{"formula": "AsH3 adsorbed on bare α-quartz SiO2(0001) with siloxane-bridge termination", "case": "adsorbed without dissociation, 0.70/nm²", "xc": "r²SCAN+rVV10", "minimum nonbonded As(ads)···O(surf) distance [Å]": 3.50, "largest adsorption-induced change in As-H bond length [Å]": 0.002}
{"formula": "free pair of neutral cesium and tantalum atoms", "case": "spin-polarized (unrestricted), lowest state found", "xc": "scalar-relativistic MP2", "remark": "unlike r2SCAN's", "net number of unpaired electrons at 1.3 Å": 0.00, "net number of unpaired electrons at 2.4 Å": 4}
{"formula": "free pair of neutral ruthenium and rhodium atoms", "case": "lowest-energy state found, classical scattering from the repulsive branch, Ru incident on Rh at rest, as a function of laboratory energy", "xc": "scalar-relativistic r²SCAN", "remark": "not checked against measurements", "S_n(E = 198 eV) [eV Å²]": 442, "S_n(E = 595 eV) [eV Å²]": 897, "S_n(E = 1982 eV) [eV Å²]": 1780, "S_n(E = 5946 eV) [eV Å²]": 2920}
{"formula": "gas-phase reaction RuBr2 → RuBr + Br", "xc": "ωB97M-V//PBE0-D3(BJ)", "remark": "not checked against measurements; unsure, as CCSD(T) disagrees; spin-orbit coupling is treated only roughly", "bond-breaking enthalpy at 298 K [kJ/mol]": 312.9, "Gibbs energy change on reaction at 298 K and 1 bar [kJ/mol]": 275, "Gibbs energy change on reaction at 500 K and 1 bar [kJ/mol]": 248, "Gibbs energy change on reaction at 700 K and 1 bar [kJ/mol]": 221}
{"formula": "gaseous B(OMe)", "case": "name: methoxoboron", "xc": "ωB97M-V//ωB97X-D3(BJ)", "energy change of the cation on relaxation from the neutral geometry [eV]": -0.35}
{"formula": "reaction Ru(PhEt)(chd)* → Ru(cyclo[C(CHCH3)CHCHCHCHCH])(chd)* + H* on Ru(0001) precovered with 5.0 H per nm²", "case": "1.59 nm² cell, PhEt: ethylbenzene, chd: 1,3-cyclohexadiene", "xc": "harmonic transition-state theory on optB88-vdW//rev-vdW-DF2", "remark": "the same calculation in rev-vdW-DF2 missed its lab check on clean surfaces' barriers; the search may have missed a lower arrangement of the layer; may be too fast, as any rise to the separated fragments isn't counted", "log10(k_1/s⁻¹), forward step, T = 200 °C": 10.0, "log10(k_1/s⁻¹), forward step, T = 300 °C": 10.6, "log10(k_1/s⁻¹), forward step, T = 400 °C": 11.0}
{"formula": "ligand-elimination step Mo(OH)* + H* → Mo* + H2O* on Mo(111)", "xc": "harmonic transition-state theory on rev-vdW-DF2", "remark": "this method missed its lab check on barriers; the saddle is only one stage's, and another may be higher; DFT didn't follow the whole path", "log10 of the site-normalized forward rate constant in s⁻¹ at unit coverages, 200 °C": -5.8, "log10 of the site-normalized forward rate constant in s⁻¹ at unit coverages, 300 °C": -2.4, "log10 of the site-normalized forward rate constant in s⁻¹ at unit coverages, 400 °C": -0.1, "lg(k_rev/s⁻¹) at 300 °C, site-normalised, unit coverages": 9.8}
{"formula": "amorphous In-Ga-Zn oxide (In:Ga:Zn = 2:1:3)", "case": "Ga atom (bonded to 4 O; 3.89 Å from the defect) at an O vacancy (charge +2; the missing O was bonded to 2 In, 1 Ga and 1 Zn; nearest metals In at 2.2 Å, Ga at 2.3 Å, In at 2.3 Å, Zn at 2.9 Å and Zn at 3.4 Å)", "xc": "HSE06 on r²SCAN geometries", "remark": "such values missed their lab check; a learned potential made the glass; includes a lasting rearrangement of the glass", "gallium-71 quadrupolar coupling C_Q [MHz]": 22.3}